Calculated properties

| formula | symmetry | system | theory | remark | result |
|---|---|---|---|---|---|
| trigonal AlTaTi2C2 | P-3m1, No. 164 | Cd_Al center, 12.5% Cd substitution | BEEF-vdW | - | DOS near EF (about ±0.4 eV) 0.357 states/eV per atom |
| Zn5S2SeTe2 | Cm | - | r2SCAN meta-GGA | - | average volume per atom 24 Å³/atom |
| monoclinic ordered CdS0.6Te0.4 | Cm, No. 8 | Cd_Te (q = 0) center (site 1 of 2), supercell size: 30 atoms | HSE06 hybrid DFT | - | average outward movement of the atoms coordinating the defect site -0.067 Å; greatest distance moved by any host atom 0.740 Å |
| orthorhombic ZnCd3S2Se2 | Cmm2, No. 35 | P_Se center, 1 out of 8 | r2SCAN meta-GGA | - | unit cell dimension a 8.244 Å; lattice parameter b 8.327 Å; unit cell dimension c 5.885 Å; average of the 4 shortest interatomic distances from the doping site 2.455 Å; ΔV_atom/V_atom -0.790 % |
| trigonal SnGaPb7 | P312, No. 149 | - | LAK | doubtful | ΔE_mix vs. P-31m Pb7Sn2 and P-31m Pb7Ga2 -8.466 meV/atom |
| BaSrGe3 | Cmcm | (001) surface, 10.5 Å film | HSE06 hybrid DFT | - | DOS near EF (about ±0.2 eV) 0.328 states/eV per atom |
| gray As | R-3m, No. 166 | atomically thin sheet, 2-layer-thick film | r2SCAN+D3(BJ) | - | ionization energy 5.2 eV |
| orthorhombic SnIr2LaGe | Cmme, No. 67 | Co_Ir center (5-fold site), 1 out of 12 | HSE06 hybrid DFT | - | DOS near EF (about ±0.4 eV) 0.455 states/eV per atom |
| rhombohedral Nb2Ti2C3N | R-3m, No. 166 | - | SevenNet-0 (machine-learned potential) | - | elastic stiffness constant C44 165.4 GPa; Hill-averaged Poisson ratio 0.296; speed of sound (longitudinal, polycrystalline) 8.476 km/s; polycrystalline transverse sound velocity 4.565 km/s; elastic Debye temperature θD 688.1 K |
| hexagonal Ta2CN | P-6m2, No. 187 | (11-20) face, 4.5 Å thick layer | DFT (PBEsol) | - | surface energy 3.2 J/m² |
| monoclinic Cu2Ag | Cm, No. 8 | - | DFT-LDA | - | DOS near EF (about ±0.4 eV) 0.298 states/eV per atom |
| tetragonal Al5Ni2RhRu2 | P4mm, No. 99 | (110) face, 8.4 Å thick layer | HSE06 hybrid DFT | - | DOS near EF (about ±0.2 eV) 0.291 states/eV per atom |
| hexagonal ordered Sn1.5Si1.5N4 | P-6, No. 174 | Bi_Si center, 1 out of 6 | TASK | doubtful | cell spin magnetic moment 0.333 μB; maximum site-projected spin moment 0.084 μB |
| rhombohedral MoTa2HfC3 | R3m, No. 160 | (11-20) face, 6.2 Å thick layer | r2SCAN meta-GGA | - | DOS near EF (about ±0.2 eV) 0.576 states/eV per atom |
| hexagonal GaZnIr | P-62m, No. 189 | V_Ga (q = 0) center, supercell size: 27 atoms | DFT (PBEsol) | - | DOS near EF (about ±0.4 eV) 0.379 states/eV per atom |
| rhombohedral BiTaLi2O6 | R3, No. 146 | Ti_Ta center, 1 out of 4 | HSE06 hybrid DFT | - | cell spin magnetic moment 1 μB |
| rhombohedral Al2Ti5N3 | R-3m, No. 166 | Al_N (q = 0) center (site 1 of 2), supercell size: 40 atoms | OFR2 | - | DOS near EF (about ±0.4 eV) 0.455 states/eV per atom |
| hexagonal V2NAs | P63/mmc, No. 194 | (11-20) face, 6.1 Å thick layer | r2SCAN meta-GGA | - | surface energy 1.6 J/m² |
| tetragonal Ga2Sr3O6 | I4/mmm, No. 139 | (101) face, 3.8 Å thick layer | MS1 | - | calculated smallest valence-to-conduction band gap at the same k-point 2.493 eV |
| Zr6MoAg | C2/m | W substituting for Mo, 1 in 4 | r2SCAN meta-GGA | - | unit cell dimension a 6.669 Å; lattice parameter b 6.671 Å; unit cell dimension c 8.315 Å; average of the 8 shortest interatomic distances from the doping site 2.911 Å; ΔV_atom/V_atom 0.073 % |
| RuIrO4 | I41md | - | DFT (PBEsol) | - | formation energy -1.0 eV per atom |
| tetragonal CaSr8 | I4/mmm, No. 139 | (101) face, 10.6 Å thick layer | TASK | - | electron work function 2.2 eV |
| CuAl2-type In2Ag | - | Cd_Ag center, 1 out of 8 | MACE-MPA-0 (machine-learned potential) | - | substitution energy 0.2 eV |
| Ca5AuZn4 | P4/mmm | Sr substituting for Ca (site 2 of 3), 20% Sr | vdW-DF-C09 | - | DOS near EF (about ±0.4 eV) 0.666 states/eV per atom |
| tetragonal Cu3AsSe4 | I-42m, No. 121 | Cd_As center, 1 out of 4 | PET-OMat-S (machine-learned potential) | - | substitution energy -0.5 eV |
| orthorhombic WMnGa2O8 | Cmmm, No. 65 | (100) face, 9.5 Å thick layer | MACE-MPA-0 (machine-learned potential) | - | surface energy 1.4 J/m² |
| tetragonal AgFeSc2 | P4/mmm, No. 123 | (110) face, 4.4 Å thick layer | rMS-RPBEl | doubtful | DOS near EF (about ±0.2 eV) 1.387 states/eV per atom |
| orthorhombic MgBa2P2 | Ibam, No. 72 | Li_i (q = 0) center, supercell size: 30 atoms | r2SCAN meta-GGA | - | greatest distance moved by any host atom 0.336 Å |
| orthorhombic Cd3S2Te | Fdd2, No. 43 | (010) face, 6.4 Å thick layer | HSE06 hybrid DFT | - | calculated electronic band gap 2.6 eV |
| orthorhombic GaBiO3 | Pmc21, No. 26 | (010) face, 17.6 Å thick layer | DFT (PBEsol) | - | surface energy 1.0 J/m² |
| BaIr | R-3m | (11-20) surface, 6.5 Å film | HSE06 hybrid DFT | - | net magnetization 0.2 Bohr magnetons per atom |
| hexagonal YSeF | P-6m2, No. 187 | La_Y center, 1 out of 8 | DFT (PBEsol) | - | calculated largest eigenvalue gap in the neighborhood of the Fermi level 1.295 eV; calculated HOMO-LUMO energy gap ΔEHL 1.295 eV |